Calculated properties

Ag(111)/ZnO(101̄0) stack | r2SCAN+rVV10 (remark: this method failed a lab check: a work of adhesion's change between two substrates) | work of separation: 1.26 J/m² | work of adhesion (at most twice the metal's surface energy): 1.26 J/m² | contact angle: 89 degrees
Au(111)/Li₂O(110) stack | r2SCAN+rVV10 (remark: this method failed a lab check: a work of adhesion's change between two substrates) | work of separation: 1.00 J/m² | work of adhesion (at most twice the metal's surface energy): 1.00 J/m² | contact angle: 101 degrees
film of Cr(100) on CaCrO₄(101) | r2SCAN+rVV10 (remark: this method failed a lab check: work of separation) | work of separation: 3.39 J/m²
AgInP₂Se₆ bilayer | r2SCAN+rVV10 (remark: this method failed a lab check: work of separation) | work of separation: 0.265 J/m²
Re(0001) on Mo2N(001) (anti-anatase structure) | r2SCAN+rVV10 | work of separation: 4.11 J/m² | work of adhesion (at most twice the metal's surface energy): 4.11 J/m² | contact angle: 74 degrees | spacing: 2.27 Å
film of α-W(110) on BP(110) | r2SCAN+rVV10 (remark: this method failed a lab check: work of separation) | work of separation: 3.89 J/m²
film of SrNb₂O₆(010) on CuAlSe₂(110) | r2SCAN+rVV10 | work of separation: 0.71 J/m² | shortest distance across: 1.78 Å | interface dipole: -1.12 eV
R-3m PdCoO2(01-12) on P-31m BaSb2O6(11-20) | r2SCAN+rVV10 (remark: this method failed a lab check: work of separation) | work of separation: 1.40 J/m²
film of YSe(100) on LiO(101̄2) | r2SCAN+rVV10 (remark: this method failed a lab check: work of separation) | work of separation: 4.91 J/m²
TiAl(101) on WO3(−101) (monoclinic tungsten trioxide structure) | r2SCAN+rVV10 (remark: this method failed its lab check) | work of separation: 1.74 J/m² | work of adhesion (at most twice the metal's surface energy): 1.74 J/m² | contact angle: 99 degrees
Fm-3m NbN(100) on P63/mmc PtSn(10-10) | r2SCAN+rVV10 | work of separation: 1.29 J/m² | shortest distance across: 2.27 Å | contact potential: -1.50 eV
I4/mmm WSi2(110) on P63/mmc Tl(0001) | r2SCAN+rVV10 | work of separation: 1.61 J/m² | shortest distance across: 2.74 Å | contact potential: 0.66 eV
film of TlAsS₂(001) on cubic CdS(100) | r2SCAN+rVV10 | work of separation: 0.47 J/m² | shortest distance across: 2.59 Å | interface dipole: -0.73 eV
F-43m CdTe(110) on P63mc CdSe(10-10) | r2SCAN+rVV10 | work of separation: 0.25 J/m² | shortest distance across: 2.83 Å | interface dipole: -0.32 eV
film of Ga₂Se₃(010) on SiC₂N₄(110) | r2SCAN+rVV10 | work of separation: 0.40 J/m² | shortest distance across: 1.90 Å | interface dipole: -1.39 eV
film of SrSb₂O₆(101̄2) on Rh₂O₃(100) | r2SCAN+rVV10 | work of separation: 1.63 J/m² | shortest distance across: 2.02 Å | interface dipole: 0.45 eV
film of Pb₃O₄(110) on ZrSiO₄(100) | r2SCAN+rVV10 | work of separation: 0.82 J/m² | shortest distance across: 2.02 Å | interface dipole: -1.41 eV
film of ZrAl₃(001) on LaInO₃(001) | r2SCAN+rVV10 (remark: this method failed a lab check: work of separation) | work of separation: 2.51 J/m²
P42/mnm MgF2(100) on Pnma CaSc2O4(001) | r2SCAN+rVV10 | work of separation: 1.82 J/m² | shortest distance across: 2.15 Å | interface dipole: 1.21 eV
film of NiSi(001) on CaMg₂Bi₂(101̄1) | r2SCAN+rVV10 (remark: this method failed a lab check: work of separation) | work of separation: 1.12 J/m²
film of Ti₂AlN(101̄0) on Y₃Ge₅(010) | r2SCAN+rVV10 | work of separation: 1.51 J/m² | shortest distance across: 2.45 Å | contact potential: 0.05 eV
Fm-3m TiN(100) on Pm-3m CsPbF3(100) | r2SCAN+rVV10 (remark: this method failed a lab check: work of separation) | work of separation: 0.56 J/m²
film of BaZrO₃(100) on Ca₂Si(100) | r2SCAN+rVV10 | work of separation: 1.78 J/m² | shortest distance across: 2.36 Å | interface dipole: 0.02 eV
film of SrHCl(001) on Cu₂ZnSiTe₄(001) | r2SCAN+rVV10 | work of separation: 0.44 J/m² | shortest distance across: 2.37 Å | interface dipole: -0.45 eV
film of TiIr₃(110) on SnO₂(110) | r2SCAN+rVV10 (remark: this method failed a lab check: work of separation) | work of separation: 2.13 J/m²
P6/mmm LaGa2(10-11) on I41/amd ScPO4(100) | r2SCAN+rVV10 (remark: this method failed a lab check: work of separation) | work of separation: 1.11 J/m²
film of As₂Te₃(100) on LaCuOS(001) | r2SCAN+rVV10 | work of separation: 0.61 J/m² | shortest distance across: 2.63 Å | interface dipole: -0.18 eV
film of YRh₂(111) on NbTe₄(111) | r2SCAN+rVV10 | work of separation: 2.56 J/m² | shortest distance across: 2.57 Å | contact potential: -2.06 eV
film of Ag₃PS₄(010) on BeSe(111)A | r2SCAN+rVV10 | work of separation: 0.67 J/m² | shortest distance across: 2.15 Å | interface dipole: 0.37 eV
film of PtCoO₂(011̄2) on Sc₂Se₃(001) | r2SCAN+rVV10 (remark: this method failed a lab check: work of separation) | work of separation: 1.22 J/m²
Pnma Ir3Si4(100) on P63/mmc Ti(10-11) | r2SCAN+rVV10 | work of separation: 4.52 J/m² | shortest distance across: 2.44 Å | contact potential: 0.56 eV
film of BP(110) on BaBiO₃(111) | r2SCAN+rVV10 | work of separation: 1.89 J/m² | shortest distance across: 1.34 Å | interface dipole: 0.71 eV